{"formula": "solid C8H20Sb2 (SMILES C[CH2][Sb]([CH2]C)[Sb]([CH2]C)[CH2]C)", "case": "molecular solid, space group: P-1, formula units per primitive cell: 2", "xc": "rev-vdW-DF2", "remark": "this method missed its lab check on differences between like compounds; the crystal's bond lengths may be wrong, to judge by measurements; this functional's sublimation energies depend on the pseudopotentials", "static sublimation energy without vibrational contributions [kJ/mol]": 113.3, "Δ_subH at 298 K [kJ/mol]": 109.7, "static sublimation energy without molecular relaxation [kJ/mol]": 122.2, "intramolecular energy change on going from the crystal conformation to the relaxed gas-phase conformation [kJ/mol]": -8.9}
{"formula": "a single Ru adatom on monolayer MoS2 under 1.5% of biaxial tension", "xc": "rev-vdW-DF2", "remark": "the same calculation in r2SCAN+rVV10 missed its lab check on barriers", "lowest hopping diffusion barrier [eV]": 0.892}
{"formula": "bare Mo(110)", "case": "reaction MoOCl4 → MoOCl3* + Cl* at a full inhibitor layer of 3-hexyne (bound by hexyne → C6H9* + ½ H2; 3.3 per nm²), less one molecule per cell,, 1.54 nm² cell", "xc": "r2SCAN+rVV10", "remark": "not checked against measurements; other bonds change too", "reaction energy from the separated reactants to the adsorbed products [eV]": -6.16}
{"formula": "In-Ga-Zn oxide (amorphous, 1:1:2 metal atomic ratio)", "case": "In atom (bonded to 6 O at 2.05 to 2.33 Å), quenched structure 4, no defects", "xc": "LAK on r2SCAN geometries", "remark": "such values missed their lab check, which had only other elements; a learned potential made the glass", "¹¹⁵In NMR quadrupolar coupling parameter C_Q [MHz]": -277}
{"formula": "aqueous cleavage of the Si-O bond of Si(OH)2-O in the ring Si(OH)2O(Si(OH)2O) (a cluster model of strained SiO2) by H3PO4", "case": "1 M etchant, 3 more waters treated explicitly, associative channel", "xc": "LC-ωPBE-D3(BJ)/SMD//B3LYP-D4", "remark": "this method missed its lab check", "ΔG of the reactant complex vs. separated reactants (25 °C) [kJ/mol]": 15.3, "relative Gibbs energy of intermediate 1 (adduct, 25 °C, separated reactants = 0) [kJ/mol]": -1.7, "ΔG(separated reactants → TS2) at 25 °C (H transfer) [kJ/mol]": 2.1, "ΔG of the second intermediate vs. separated reactants (adduct, 25 °C) [kJ/mol]": 3.4, "relative Gibbs energy of transition state 3 (Si-O cleavage and 3 H transfers, separated reactants = 0, 25 °C) [kJ/mol]": 11.7, "Gibbs energy ΔG of the post-reactive complex relative to the reactants at infinite separation (25 °C) [kJ/mol]": -66.9}
{"formula": "polar orthorhombic (Pca21) Hf0.5Zr0.5O2 with Mg on 3.12% of the cation sites and compensating vacancies on 1.56% of the O sites", "case": "(111) film at -1% biaxial strain, one quasi-random Zr16Hf15MgO63 cell, single domain, axis 1 the long one and 3 along the polarization as counted from fluorite", "xc": "r2SCAN", "remark": "not checked against measurements", "effective thin-film piezoelectric coefficient d33,f (substrate-clamped, along the surface normal) [pm/V]": -2.79}
{"formula": "Pt(CH3)2(CO)* → Pt(CH3)2* + CO* on Si-terminated PtSi(011) (b < a < c)", "xc": "harmonic transition-state theory on RPBE//rev-vdW-DF2", "log10 k_fwd (s⁻¹) at 200 °C": 9.1, "log10 k_fwd (s⁻¹) at 300 °C": 9.7, "log10 k_fwd (s⁻¹) at 400 °C": 10.2}
{"formula": "Si2Cl6 adsorbed on Si(100)-(2×1), with one F on each dimer atom", "case": "coverage 0.85 per nm², intact", "xc": "HSE06-D3//r2SCAN+rVV10", "remark": "not checked against measurements", "adsorption energy, negative when adsorption is favourable [eV]": -0.57}
{"formula": "Nb5Pd4P4", "sg": "I4/m", "case": "r2SCAN structure", "xc": "r2SCAN + SOC + Boltzmann transport with a constant relaxation time", "remark": "the same calculation in r2SCAN missed its lab check on Hall coefficients for a constant mean free path", "low-field ordinary Hall constant at 295 K for a field applied along the a direction (positive if hole-like) [×10⁻¹⁰ m³/C]": 0.512, "RH (ordinary, B → 0, B ∥ c, T = 295 K, negative if electron-like) [×10⁻¹⁰ m³/C]": 9.89, "direction-averaged initial slope dρ_H/dB of the ordinary Hall resistivity at 295 K (negative if electron-like) [×10⁻¹⁰ m³/C]": 3.64}
{"formula": "amorphous Ga-Zn mixed oxide with a molar Ga-to-Zn ratio of 1:2", "case": "O atom (bonded to 3 Zn; to 4 Zn without the defect; 3.53 Å from the defect) at interstitial H (charge +1; as a hydroxyl; nearest metals Zn at 2.5 Å, Zn at 2.5 Å, Zn at 2.5 Å, Zn at 2.9 Å and Ga at 2.9 Å)", "xc": "r2SCAN", "remark": "not checked against measurements; a learned potential made the glass; without the cell's charged background, about 0.2 eV higher per unit of positive charge; with the core hole its sign may differ", "initial-state chemical shift of the O 1s binding energy from its mean in the defect-free film [eV]": -0.26, "defect-induced initial-state shift in the O 1s binding energy of the same atom [eV]": 0.09}
{"formula": "reactant complex of the gas-phase ligand exchange AlH(CH3)2 + AlH3 → AlH2(CH3) + AlH2(CH3)", "case": "singlet state", "xc": "ωB97M-V//ωB97X-D3(BJ)", "remark": "not checked against measurements", "H − H(separated reactants) at 298 K [kJ/mol]": -140.9}
{"formula": "RuOF4 + Si2H6 → RuH(O)F3 + SiH3SiH2F (gas-phase ligand exchange)", "xc": "PBE0-D3(BJ) on a saddle from the learned potential OrbMol-v2", "remark": "not checked against measurements; DFT didn't confirm this saddle", "electronic energy of the singlet transition state relative to the separated reactants [kJ/mol]": 21.1}
{"formula": "amorphous TiO2 with 4.1 OH per nm²", "case": "reaction [C5H5N]H* + HfCl4 → [C5H5N]HfCl3* + HCl at a full inhibitor layer of pyridine (bound by pyridine + H* → C5H6N*; 1.4 per nm²), less one molecule per cell,, 1.46 nm² cell", "xc": "rev-vdW-DF2//r2SCAN+rVV10", "remark": "not checked against measurements; one patch of a glass that a learned potential made", "saddle-point energy relative to the isolated reactants [eV]": 0.69, "activation barrier from the adsorbed state [eV]": 2.73, "ΔE, separated reactants → separated products [eV]": 0.05}
{"formula": "gaseous tris(diethylamido)gallium (Ga(NEt2)3)", "case": "N atom (bonded to 2 C and Ga; one of 3 alike), in the isolated-molecule limit", "xc": "r2SCAN ΔSCF on r2SCAN+rVV10 geometries", "remark": "its lab check passed, but lacked some of these elements", "N 1s binding energy (referenced to the vacuum level, calibrated to one measured line) [eV]": 403.10, "N 1s binding energy shift relative to N bonded to 3 H in gas-phase NH3 [eV]": -2.42, "initial-state part of BE(N 1s) − BE(1s of N bonded to 3 H in NH3 gas) [eV]": -0.11, "final-state contribution to the N 1s core-level shift relative to N bonded to 3 H in gas-phase NH3 [eV]": -2.31}
{"formula": "monoclinic HfO2", "sg": "P21/c", "case": "vanadium (V, which isn't a vacancy) on Hf's site, net spin 2 μB at charge -1 and 3 μB at charge -2", "xc": "r2SCAN", "remark": "this method missed its lab check", "(1-/2-) level relative to the valence band maximum [eV]": 3.93, "(1-/2-) level's depth below the conduction band minimum [eV]": 0.66}
{"formula": "perovskite SrTiO3 with 2 Gd substituting for Sr and 1 Sr vacancy per 4 formula units", "case": "lowest-energy configuration found, zero stress, space group Pm", "xc": "DD-PBE0 on r2SCAN+rVV10 geometries", "remark": "not checked against measurements; 4f levels left out", "computed bandgap [eV]": 4.1}